Calculated properties

With MACE-MPA-0 (machine-learned potential), we obtain for Ba2Bi5As in Cm a Voigt–Reuss–Hill shear modulus of 12.17 GPa, an isotropic Young's modulus in the Voigt–Reuss–Hill (VRH) scheme of 32.06 GPa, a largest normal-mode wavenumber at the simulation cell's Brillouin-zone center of 145.8 cm^-1, an E_mix (ref. BaAs3 and BaBi3, both C2/m) of 40.08 meV/atom, a Poisson's ratio νH in the Hill approximation of 0.317 and an isotropic aggregate VP of 2.410 km s⁻¹. With PET-OMat-S (machine-learned potential), we obtain for ScHfCo2 in P4/mmm a Voigt–Reuss–Hill shear modulus of 59.90 GPa, an isotropic Young's modulus in the Voigt–Reuss–Hill (VRH) scheme of 154.9 GPa, an elastic constant C11 of 209.9 GPa, an elastic constant C12 of 86.49 GPa, an elastic constant C13 of 82.32 GPa and an elastic constant C33 of 200.3 GPa. Calculations on Sc6SiTe5 in C2/m with SevenNet-0 (machine-learned potential) yield a Voigt–Reuss–Hill shear modulus of 26.82 GPa, an isotropic Young's modulus in the Voigt–Reuss–Hill (VRH) scheme of 70.58 GPa, a Poisson's ratio νH in the Hill approximation of 0.316, an isotropic aggregate VP of 4.358 km s⁻¹, a vt (polycrystal) of 2.261 km s⁻¹ and a Debye temperature from elastic constants of 258.8 K. With r2SCAN, we obtain for GdBiO4 in P2_1/c a Voigt–Reuss–Hill shear modulus of 58.87 GPa, an isotropic Young's modulus in the Voigt–Reuss–Hill (VRH) scheme of 153.3 GPa, a largest single-site spin moment (m_max) of 6.917 μB, a Poisson's ratio νH in the Hill approximation of 0.302, an isotropic aggregate VP of 4.898 km s⁻¹ and a vt (polycrystal) of 2.610 km s⁻¹. With SevenNet-l3i5 (machine-learned potential), we obtain for half-Heusler MnPtSn in F-43m a Voigt–Reuss–Hill shear modulus of 23.11 GPa, an isotropic Young's modulus in the Voigt–Reuss–Hill (VRH) scheme of 64.56 GPa, an elastic constant C11 of 131.8 GPa, an elastic constant C12 of 90.90 GPa, an elastic constant C44 of 25.08 GPa and a Poisson's ratio νH in the Hill approximation of 0.397. With PBEsol, we obtain for CaAuAs in P6_3mc a Voigt–Reuss–Hill shear modulus of 34.09 GPa, an isotropic Young's modulus in the Voigt–Reuss–Hill (VRH) scheme of 86.99 GPa, an elastic constant C11 of 164.8 GPa, an elastic constant C12 of 85.56 GPa, an elastic constant C13 of 28.07 GPa and an elastic constant C33 of 63.65 GPa. Calculations on Ti8CdCu3 in C2/m with PET-MAD-S 1.6 (machine-learned potential) yield a Voigt–Reuss–Hill shear modulus of 41.83 GPa, an isotropic Young's modulus in the Voigt–Reuss–Hill (VRH) scheme of 111.5 GPa, a largest normal-mode wavenumber at the simulation cell's Brillouin-zone center of 299.8 cm^-1, a Poisson's ratio νH in the Hill approximation of 0.332, an isotropic aggregate VP of 5.294 km s⁻¹ and a vt (polycrystal) of 2.653 km s⁻¹. With MACE-MPA-0 (machine-learned potential), we obtain for LaPtPd4 in Cmmm a Voigt–Reuss–Hill shear modulus of 49.47 GPa, an isotropic Young's modulus in the Voigt–Reuss–Hill (VRH) scheme of 131.2 GPa, a Poisson's ratio νH in the Hill approximation of 0.327, an isotropic aggregate VP of 4.180 km s⁻¹, a vt (polycrystal) of 2.121 km s⁻¹ and a Debye temperature from elastic constants of 264.7 K. Calculations on BaCa3W2O6F8 in P1 with PET-OMAD-S (machine-learned potential) yield a Voigt–Reuss–Hill shear modulus of 15.40 GPa, an isotropic Young's modulus in the Voigt–Reuss–Hill (VRH) scheme of 41.25 GPa, a largest normal-mode wavenumber at the simulation cell's Brillouin-zone center of 953.9 cm^-1, a Poisson's ratio νH in the Hill approximation of 0.339, an isotropic aggregate VP of 3.529 km s⁻¹ and a vt (polycrystal) of 1.741 km s⁻¹. Calculations on Ba2SnPbRh2Ge4 in Amm2 with PET-OMat-S (machine-learned potential) yield a Voigt–Reuss–Hill shear modulus of 29.25 GPa, an isotropic Young's modulus in the Voigt–Reuss–Hill (VRH) scheme of 76.58 GPa, a largest normal-mode wavenumber at the simulation cell's Brillouin-zone center of 205.2 cm^-1, an E_mix (ref. BaSnRhGe2 and BaPbRhGe2, both I4mm) of -0.933 meV/atom, a Poisson's ratio νH in the Hill approximation of 0.309 and an isotropic aggregate VP of 3.740 km s⁻¹. Calculations on La6RhSn2 in P-62m with PET-OMat-S (machine-learned potential) (remark: doubtful: it relaxed to a cell whose proportions differ from the given one's by over 8%) yield a Voigt–Reuss–Hill shear modulus of 13.38 GPa, an isotropic Young's modulus in the Voigt–Reuss–Hill (VRH) scheme of 36.47 GPa, an elastic constant C11 of 65.01 GPa, an elastic constant C12 of 30.81 GPa, an elastic constant C13 of 40.11 GPa and an elastic constant C33 of 47.89 GPa. With MACE-MPA-0 (machine-learned potential), we obtain for MgMn2F6 in R-3 a Voigt–Reuss–Hill shear modulus of 20.09 GPa, an isotropic Young's modulus in the Voigt–Reuss–Hill (VRH) scheme of 52.16 GPa, an elastic constant C11 of 75.45 GPa, an elastic constant C12 of 42.57 GPa, an elastic constant C13 of 15.11 GPa and an elastic constant C33 of 91.61 GPa. Calculations on ordered Rb0.2Na0.8I in C2/m with PET-OMAD-S (machine-learned potential) yield a Voigt–Reuss–Hill shear modulus of 7.23 GPa, an isotropic Young's modulus in the Voigt–Reuss–Hill (VRH) scheme of 18.44 GPa, a Poisson's ratio νH in the Hill approximation of 0.276, an isotropic aggregate VP of 2.491 km s⁻¹, a vt (polycrystal) of 1.386 km s⁻¹ and a Debye temperature from elastic constants of 139.4 K. Calculations on In2AsSb in Pmc21 with PET-OMat-S (machine-learned potential) yield a Voigt–Reuss–Hill shear modulus of 22.16 GPa, an isotropic Young's modulus in the Voigt–Reuss–Hill (VRH) scheme of 56.74 GPa, a Poisson's ratio νH in the Hill approximation of 0.280, a theoretical Vickers hardness (Hv, empirical model) of 3.346 GPa, an isotropic aggregate VP of 3.680 km s⁻¹ and a vt (polycrystal) of 2.034 km s⁻¹. Calculations on Gd3Pd3CdSn2 in Amm2 with PET-OMat-S (machine-learned potential) yield a Voigt–Reuss–Hill shear modulus of 28.08 GPa, an isotropic Young's modulus in the Voigt–Reuss–Hill (VRH) scheme of 75.60 GPa, a largest normal-mode wavenumber at the simulation cell's Brillouin-zone center of 158.0 cm^-1, an E_mix (ref. GdPdSn and GdPdCd, both P-62m) of 5.005 meV/atom, a Poisson's ratio νH in the Hill approximation of 0.346 and an isotropic aggregate VP of 3.581 km s⁻¹. With MACE-MPA-0 (machine-learned potential), we obtain for LiMoOsAl in F-43m a Voigt–Reuss–Hill shear modulus of 96.19 GPa, an isotropic Young's modulus in the Voigt–Reuss–Hill (VRH) scheme of 251.6 GPa, an elastic constant C11 of 302.3 GPa, an elastic constant C12 of 176.5 GPa, an elastic constant C44 of 127.9 GPa and a Poisson's ratio νH in the Hill approximation of 0.308.